{"compound": "Mo3WS12", "space_group": "P1", "method": "HSE06 hybrid DFT", "remark": "doubtful: it relaxed to a cell whose proportions differ from the given one's by over 8%", "formation energy from the elements [eV atom⁻¹]": -0.39}
{"compound": "SnPb3Se2Te2", "space_group": "Fmm2, #42", "method": "rMS-RPBEl", "formation energy from the elements [eV atom⁻¹]": -0.36}
{"compound": "Sr2ZrSnO6", "space_group": "Pm, #6", "method": "HSE06 hybrid DFT", "formation energy from the elements [eV atom⁻¹]": -2.72}
{"compound": "Ca2ZnO3", "space_group": "Immm, #71", "method": "r2SCAN meta-GGA", "formation energy from the elements [eV atom⁻¹]": -2.63}
{"compound": "Sn2CSi5", "space_group": "Cmm2, #35", "method": "PET-OMAD-S (machine-learned potential)", "formation energy from the elements [eV atom⁻¹]": 0.31}
{"compound": "Ta2Pt", "space_group": "I4/mmm, #139", "method": "HSE06 hybrid DFT", "formation energy from the elements [eV atom⁻¹]": -0.52}
{"compound": "ordered TaZr0.75Ti0.25Si", "space_group": "C2/m, #12", "method": "r2SCAN meta-GGA", "formation energy from the elements [eV atom⁻¹]": -0.41}
{"compound": "BaLaZn4", "space_group": "P6/mmm, #191", "method": "r2SCAN meta-GGA", "formation energy from the elements [eV atom⁻¹]": -0.31}
{"compound": "Zr3Rh2NiGa3", "space_group": "P-62m, #189", "method": "HSE06 hybrid DFT", "formation energy from the elements [eV atom⁻¹]": -0.93}
{"compound": "Sc3Pt2Zn", "space_group": "P4/mmm, #123", "method": "HSE06 hybrid DFT", "formation energy from the elements [eV atom⁻¹]": -1.09}
{"compound": "ordered Zn0.25Cd0.75S0.5Se0.5", "space_group": "Cm, #8", "method": "PET-OMat-S (machine-learned potential)", "formation energy from the elements [eV atom⁻¹]": -0.65}
{"compound": "CoGaSn", "space_group": "F-43m, #216", "method": "MS-B86bl", "formation energy from the elements [eV atom⁻¹]": -0.13}
{"compound": "TiMoSi", "space_group": "Ima2, #46", "method": "r2SCAN meta-GGA", "formation energy from the elements [eV atom⁻¹]": -0.58}
{"compound": "La6BiO12", "space_group": "R-3, #148", "method": "r2SCAN meta-GGA", "formation energy from the elements [eV atom⁻¹]": -3.12}
{"compound": "AuAsO4", "space_group": "I-4, #82", "method": "HSE06 hybrid DFT", "formation energy from the elements [eV atom⁻¹]": -0.67}
{"compound": "TiNiGe", "space_group": "P-62m, #189", "method": "r2SCAN meta-GGA", "formation energy from the elements [eV atom⁻¹]": -0.67}
{"compound": "ordered ZnYCuAs1.5P0.5", "space_group": "Cm, #8", "method": "r2SCAN meta-GGA", "formation energy from the elements [eV atom⁻¹]": -0.83}
{"compound": "TiRuIrAl", "space_group": "F-43m, #216", "method": "PET-OMat-S (machine-learned potential)", "formation energy from the elements [eV atom⁻¹]": -0.96}
{"compound": "B5N3P2", "space_group": "Imm2, #44", "method": "DFT (PBEsol)", "formation energy from the elements [eV atom⁻¹]": -0.61}
{"compound": "anatase-type TaNO", "method": "DFT-LDA", "formation energy from the elements [eV atom⁻¹]": -2.20}
{"compound": "Ag2AlBTeSe3", "space_group": "P1, #1", "method": "PET-OMAD-S (machine-learned potential)", "formation energy from the elements [eV atom⁻¹]": -0.23}
{"compound": "NiAs-type CrTe", "space_group": "P6_3/mmc, #194", "method": "DFT-LDA", "formation energy from the elements [eV atom⁻¹]": 0.20}
{"compound": "CaZrIr", "space_group": "P4/nmm", "method": "SOGGA11", "formation energy from the elements [eV atom⁻¹]": -0.70}
{"compound": "Ta5VN6", "space_group": "P-6, #174", "method": "N12", "formation energy from the elements [eV atom⁻¹]": -1.07}